Simulation summary

Task: estimate the PBE result for a nanosheet of molybdenum disulphide (MoS₂).
Answer: electron affinity 4.2 eV